Calculations on ZrGd2O5 (space group Cmcm, no. 63) with r2SCAN yield a formation enthalpy of -3.70 eV/atom.
With r2SCAN, we obtain for a neutral S vacancy in PbSc2S4 (space group Pnma) (S-rich) a formation energy of 3.53 eV.
With r2SCAN, we obtain for the (01-12) surface of ZnPtF6 (space group R-3) an ionisation energy of 8.86 eV.
Calculations on silver plumbite (Ag2PbO2) (space group C2/c, no. 15) with r2SCAN+rVV10 yield a magnetization M of 0.00 μB/atom.
Calculations on Ca4MgAl2Si3O14 (space group P1) with HSE06 yield a calculated Eg^dir of 6.39 eV.
With r2SCAN, we obtain for Pd3Mg2Tm3 (space group P63/mcm, no. 193) a cell volume per atom of 20.7 Å³ per atom.
Measurements on LaLuO3 (Pnma) find an optical gap of 5.6 eV (perovskite). With HSE06, we obtain for perovskite lanthanum lutetium oxide a calculated Eg^dir of 6.37 eV and a calculated band gap including spin-orbit coupling of 6.33 eV.
Calculations on half-Heusler lithium zinc phosphide with r2SCAN yield a K0 of 70 GPa.
Calculations on HfSiS (space group P4/nmm, no. 129) with r2SCAN+rVV10 yield a shear modulus G of 102 GPa and a Young's modulus of 248 GPa.
With r2SCAN+rVV10, we obtain for CaB2C2 (space group I4/mcm) a ρ of 2.72 g/cc, a decomposition energy ΔEd (compound minus competing phases) of -80 meV/atom and an atomization energy per atom of 6.49 eV/atom.
Calculations on ThCr2Si2-type Pd2SrSb2 with r2SCAN+rVV10 yield a formation enthalpy of -0.81 eV/atom.
Calculations on Tl3BS3 (space group P21/m, no. 11) with r2SCAN+rVV10 yield a magnetization M of 0.00 μB/atom.